When Ru2AgNi in I4/mmm is calculated with PET-OMat-S (machine-learned potential), the bulk modulus is 206 GPa.
We ran PET-OMat-S (machine-learned potential) on AlCu2Ag in P-6m2 and found that its frequency of the lowest Γ-point optical mode (negative values denote imaginary frequencies) is 130.1 1/cm.
When InNaO2 in R-3m is calculated with DFT (PBEsol), the C33 is 144.5 GPa, the C44 is 43.57 GPa, the Hill-averaged Poisson ratio is 0.254, the longitudinal wave velocity of the polycrystalline aggregate is 5.580 km/s, the v_t (polycrystal) is 3.206 km/s and the Θ_D (elastic) is 457.3 K.
We ran DFT (PBEsol) on BN in F-43m (uniaxial ε_[110] = +2.4%, ε_⊥ = 0) and found that its directional harmonic mean hole mass ⟨1/m_h*⟩⁻¹ is 0.573 mₑ, its strain energy per atom is 8.790 meV/atom and its uniaxial tensile stress (negative in compression) is 21.00 GPa.
When B1 BaO (at p = 6 GPa) is calculated with GW (G₀W₀@PBEsol), the computed direct band gap is 2.935 eV. As measured, BaO (NaCl type, Fm-3m) at ambient pressure has a smallest direct gap of 3.98 eV (single crystal, 2 K, direct gap at X point).
When MgK2I4 in I4/mmm is calculated with PET-MAD-S 1.6 (machine-learned potential), the bulk modulus is 14 GPa.
When c-BAs (at p = 5 GPa) is calculated with revPBE, the directional harmonic mean hole mass ⟨1/m_h*⟩⁻¹ is 0.238 mₑ.
When GaAl2AsSb2 in I-4m2 is calculated with PET-OMAD-S+D3(BJ) (machine-learned potential), the VRH shear modulus G is 30.17 GPa, the E_VRH is 77.43 GPa, the C11 is 107.0 GPa, the C12 is 26.56 GPa, the C13 is 46.07 GPa and the C33 is 84.55 GPa.
We ran r2SCAN meta-GGA on rock-salt ScS in Fm-3m (remark: without LO-TO splitting) and found that its highest phonon wavenumber at q = 0 (without LO–TO splitting) is 317 1/cm.
When Co2RhTa in P4/mmm is calculated with r2SCAN meta-GGA, the volume per atom is 12.7 Å³ per atom.
We ran DFT (PBEsol) on Mg2CaAs2 in P-3m1 ((0001) in-plane biaxial strain of -0.75%) (remark: without LO-TO splitting) and found that its highest phonon wavenumber at q = 0 (without LO–TO splitting) is 285 1/cm.
When HgS in P63/mmc is calculated with DFT (PBEsol), the density of electronic states g(E) within roughly 0.2 eV on either side of the Fermi level is 0.229 states/eV per atom, the Fermi-surface average of v_F is 4.308 10⁵ m/s and the energy difference ΔE with respect to the zincblende phase is 210.0 meV/atom.